At the DFT-HSE06 level, TlAlS2 (thallium aluminum sulfide) (C2/c, no. 15) shows a calculated E_gap of 2.52 eV.

According to r2SCAN+rVV10, SrBi2O4 (strontium bismuth oxide) (C2/m, no. 12) has a calculated E_gap of 3.04 eV.

At the DFT-HSE06 level, Na2GeTeO6 (R3, no. 146) shows a calculated E_gap of 4.94 eV.

According to DFT-r2SCAN, the Li-Pt-Zn compound LiPt2Zn (Fm-3m, no. 225) has a calculated E_gap of 0.00 eV.

According to DFT-r2SCAN, the Pt-Au-Al compound Pt2AuAl (Pmma, no. 51) has a calculated E_gap of 0.00 eV.

At the DFT-HSE06 level, MgZnPN3 (Cc, no. 9) shows a calculated E_gap of 4.62 eV.

Measurements on AlN (4H, P63mc) find a band gap of 5.9 eV (film, 298 K, approximate value, epitaxial layer on 4H-SiC, reflectance spectra). According to DFT-HSE06, 4H-AlN (P63mc) has a calculated E_gap of 5.31 eV.

According to r2SCAN+rVV10, Mg22SnTe24 (magnesium tin telluride) (P-42m, no. 111) has a calculated E_gap of 1.51 eV.

At the DFT-HSE06 level, MoTeSe (P63mc, no. 186) shows a calculated E_gap of 1.15 eV.

At the DFT-HSE06 level, Li3Cu3Zn2Al6SeS13 (P1, no. 1) shows a calculated E_gap of 3.02 eV.

According to DFT-HSE06, TbBiCu2O2S2 (P4mm) (remark: 4f levels left out) has a calculated E_gap of 1.74 eV.

At the DFT-HSE06 level, Mg4SbTe2I (I-42m, no. 121) shows a calculated E_gap of 2.48 eV.

At the DFT-HSE06 level, LiSc2Ti2N5 (lithium scandium titanium nitride) (P-1, no. 2) shows a calculated E_gap of 0.95 eV.

According to DFT-HSE06, Li6TaSb17O48 (P1, no. 1) has a calculated E_gap of 3.28 eV.

At the DFT-r2SCAN level, Sc2Ni2In (Immm) shows a calculated E_gap of 0.00 eV.

At the DFT-r2SCAN level, SrPbHfGeO6 (F-43m) shows a calculated E_gap of 4.20 eV.

According to DFT-HSE06, AlSbO3 (R-3, no. 148) has a calculated E_gap of 3.87 eV.

Experimentally, WO3 (phase not stated) has a band gap of 2.7 eV (indirect, approximate). At the DFT-HSE06 level, tungstia (Pmn21, no. 31) shows a calculated E_gap of 3.41 eV.

At the DFT-r2SCAN level, copper strontium tin selenide (Ama2, no. 40) shows a calculated E_gap of 0.65 eV.

At the DFT-HSE06 level, Sr2Al2O5 (strontium aluminum oxide) (Ima2, no. 46) shows a calculated E_gap of 4.70 eV.

According to DFT-HSE06, gallium antimonate (P21/c, no. 14) has a calculated E_gap of 3.04 eV.

At the DFT-HSE06 level, C5A3 (C5A3) shows a calculated E_gap of 5.99 eV.

At the r2SCANh level, TiZn16Ge7Si8As32 (P-4, no. 81) shows a calculated E_gap of 1.49 eV.

At the DFT-HSE06 level, PrRhTe (F-43m) (remark: 4f levels left out) shows a calculated E_gap of 1.22 eV.